DFT results

CoCu2Ru [#225]; SevenNet-l3i5 (machine-learned potential); E_f: 0.35 eV per atom
BiLi2NbO6 [#146]; PBEsol (remark: doubtful: it includes the strain energy of another functional's geometry); E_f: -1.97 eV per atom
As2FeO8Rb3 [#12]; PBE+U; E_f: -1.91 eV per atom
GeMg2S4Zn [#99]; PBEsol; E_f: -0.93 eV per atom
SiIn [I-4m2]; PBE; E_f: 0.43 eV per atom
BaMnSb2 [#139]; PBE (remark: doubtful: it includes the strain energy of another functional's geometry); E_f: -0.54 eV per atom
ScLuIn2O6 [I-42m]; PBEsol; E_f: -2.15 eV per atom
Bi2Na [#227]; PBEsol; E_f: -0.14 eV per atom